DFT results

| Crystal | Symmetry | Method | Softest optical mode frequency at q = 0 (negative if unstable) [1/cm] |
|---|---|---|---|
| PtCo2Fe3 | P-3m1 | EAM (force field) | 120.9 |
| AlYLaMg | F-43m | MACE-MPA-0 (machine-learned potential) | 120.2 |
| Co6TaGe6 | P6/mmm | GGA-PBEsol | -66.78 |
| Mn2Fe5Al | I4/mmm | GGA-PBEsol | 189.5 |
| Ti3Zn2N | P4132 | GGA-PBEsol | 120.6 |
| Co3Cu4 | Imm2 | PET-OMat-S (machine-learned potential) | 68.34 |
| CrTiHf2N4 | I-4m2 | GGA-PBEsol | 103.6 |
| Hf2AgZn2 | P4/mbm | GGA-PBEsol | 58.31 |
| TiMnRuSn | F-43m | GGA-PBEsol | 212.4 |
| GaZnTi | P-6m2 | PET-OMat-S (machine-learned potential) | 77.31 |
| Ga2CuAsSe2 | Cmc2_1 | MACE-MPA-0 (machine-learned potential) | 43.74 |
| NbYO4 | P2/c | MACE-MPA-0 (machine-learned potential) | 128.4 |